## Ba2 Cu1 O3 (Immm, orthorhombic), +0.75% equibiaxial strain in (001)
PBEsol+DMFT results
largest persistent d-electron local moment in the paramagnet: 0.049 Bohr magnetons
maximum instantaneous local moment of a d shell: 0.684 Bohr magnetons
quasiparticle mass enhancement 1/Z: 1.184

## face-centered cubic ruthenium metal
PBEsol+DMFT results
largest persistent d-electron local moment in the paramagnet: 0.127 Bohr magnetons
maximum instantaneous local moment of a d shell: 1.595 Bohr magnetons
quasiparticle mass enhancement 1/Z: 1.227

## TiZrTa2N4 (Pmm2)
PBEsol+DMFT results
largest persistent d-electron local moment in the paramagnet: 0.120 Bohr magnetons
maximum instantaneous local moment of a d shell: 1.441 Bohr magnetons
quasiparticle mass enhancement 1/Z: 1.075

## Fe1 Nb1 O6 V1 (P1, triclinic)
PBEsol+DMFT results
largest persistent d-electron local moment in the paramagnet: 3.732 Bohr magnetons
maximum instantaneous local moment of a d shell: 3.778 Bohr magnetons

## Co2 In2 Sr1 (I4/mmm, tetragonal)
PBEsol+DMFT results
largest persistent d-electron local moment in the paramagnet: 0.456 Bohr magnetons
maximum instantaneous local moment of a d shell: 1.484 Bohr magnetons
quasiparticle mass enhancement 1/Z: 1.554

## MnS2 (R-3m)
PBEsol+DMFT results
largest persistent d-electron local moment in the paramagnet: 2.913 Bohr magnetons
maximum instantaneous local moment of a d shell: 3.184 Bohr magnetons

## F6 Fe1 Ti1 (P1̄, triclinic), cell parameters taken from MnTiF₆
PBEsol+DMFT results
largest persistent d-electron local moment in the paramagnet: 3.890 Bohr magnetons
maximum instantaneous local moment of a d shell: 3.904 Bohr magnetons

## Sn1 Ti3 (Cmcm, orthorhombic)
PBEsol+DMFT results
largest persistent d-electron local moment in the paramagnet: 0.248 Bohr magnetons
maximum instantaneous local moment of a d shell: 1.693 Bohr magnetons
quasiparticle mass enhancement 1/Z: 1.296

## Li1 Rh1 Te2 (P3̄m1, trigonal)
PBEsol+DMFT results
largest persistent d-electron local moment in the paramagnet: 0.041 Bohr magnetons
maximum instantaneous local moment of a d shell: 1.134 Bohr magnetons
quasiparticle mass enhancement 1/Z: 1.047

## Ti2 V1 W1 (Fm3̄m, cubic)
PBEsol+DMFT results
largest persistent d-electron local moment in the paramagnet: 1.721 Bohr magnetons
maximum instantaneous local moment of a d shell: 2.463 Bohr magnetons

## Pt2 Ru1 (P3̄m1, trigonal)
PBEsol+DMFT results
largest persistent d-electron local moment in the paramagnet: 0.232 Bohr magnetons
maximum instantaneous local moment of a d shell: 1.613 Bohr magnetons
quasiparticle mass enhancement 1/Z: 1.107

## Ge3 Si1 Ti1 V1 (C2, monoclinic)
PBEsol+DMFT results
largest persistent d-electron local moment in the paramagnet: 0.231 Bohr magnetons
maximum instantaneous local moment of a d shell: 1.896 Bohr magnetons
quasiparticle mass enhancement 1/Z: 1.202

## Ga1 O8 V3 (Cm, monoclinic), -3.6% strain along the [010] axis, no transverse cell relaxation
PBEsol+DMFT results
largest persistent d-electron local moment in the paramagnet: 0.962 Bohr magnetons
maximum instantaneous local moment of a d shell: 1.693 Bohr magnetons

## Cr1 Mn2 Ta2 Ti1 (C2/m, monoclinic), cell parameters taken from Ta₂CrMn₂Co
PBEsol+DMFT results
largest persistent d-electron local moment in the paramagnet: 0.438 Bohr magnetons
maximum instantaneous local moment of a d shell: 1.992 Bohr magnetons
quasiparticle mass enhancement 1/Z: 1.333

## Co1 Sc1 Zn1 Zr1 (P4mm, tetragonal), +3% shear deformation between [001] and [100]
PBEsol+DMFT results
largest persistent d-electron local moment in the paramagnet: 0.481 Bohr magnetons
maximum instantaneous local moment of a d shell: 1.503 Bohr magnetons
quasiparticle mass enhancement 1/Z: 1.380

## Co1 O6 Pb1 Ru1 (P312, trigonal), P = 6 GPa
PBEsol+DMFT results
largest persistent d-electron local moment in the paramagnet: 2.283 Bohr magnetons
maximum instantaneous local moment of a d shell: 2.625 Bohr magnetons

## Cu4 In1 Mn1 (F4̄3m, cubic), uniaxially strained by +3% along [110]
PBEsol+DMFT results
largest persistent d-electron local moment in the paramagnet: 3.743 Bohr magnetons
maximum instantaneous local moment of a d shell: 3.840 Bohr magnetons

## ordered Ti₀.₂₅Zr₀.₇₅S₀.₂₅Se₁.₇₅ (P3m1, trigonal)
PBEsol+DMFT results
largest persistent d-electron local moment in the paramagnet: 0.000 Bohr magnetons
maximum instantaneous local moment of a d shell: 1.438 Bohr magnetons

## Co1 Mn2 Ni9 (P3̄m1, trigonal)
PBEsol+DMFT results
largest persistent d-electron local moment in the paramagnet: 3.520 Bohr magnetons
maximum instantaneous local moment of a d shell: 3.682 Bohr magnetons

## As1 Cu1 Mn1 (P4/nmm, tetragonal), -3% equibiaxial strain in (001)
PBEsol+DMFT results
remark: not the ground state
largest persistent d-electron local moment in the paramagnet: 2.551 Bohr magnetons
maximum instantaneous local moment of a d shell: 2.955 Bohr magnetons

## In1 V1 Zr2 (P4/mmm, tetragonal)
PBEsol+DMFT results
largest persistent d-electron local moment in the paramagnet: 1.052 Bohr magnetons
maximum instantaneous local moment of a d shell: 2.092 Bohr magnetons
quasiparticle mass enhancement 1/Z: 1.683

## Ni8 Sn1 (I4/mmm, tetragonal), +1.5% equibiaxial strain in (001)
PBEsol+DMFT results
largest persistent d-electron local moment in the paramagnet: 0.254 Bohr magnetons
maximum instantaneous local moment of a d shell: 1.028 Bohr magnetons
quasiparticle mass enhancement 1/Z: 2.036

## titanium(IV) selenide (P4₂/mnm, tetragonal)
PBEsol+DMFT results
largest persistent d-electron local moment in the paramagnet: 0.020 Bohr magnetons
maximum instantaneous local moment of a d shell: 1.499 Bohr magnetons
quasiparticle mass enhancement 1/Z: 1.105

## Ni5Ag3 (Cmmm)
PBEsol+DMFT results
largest persistent d-electron local moment in the paramagnet: 0.453 Bohr magnetons
maximum instantaneous local moment of a d shell: 1.023 Bohr magnetons
quasiparticle mass enhancement 1/Z: 3.045